[hybrid DFT (HSE06)] ordered Cd0.75Hg0.25Te [Pm-3m]: DOS near EF (about ±0.2 eV) = 0.276 states/eV per atom
[r2SCAN+rVV10] AlH5Na2 [P4/mmm], ε_biax = +2.4% in the (110) plane: hole effective mass (harmonic mean over directions) = 0.917 m_0, median optical transition energy = 7.498 eV, strain-induced change in total energy = 2.745 meV atom⁻¹, average in-plane stress (σxx + σyy)/2 (tensile > 0) = 1.447 GPa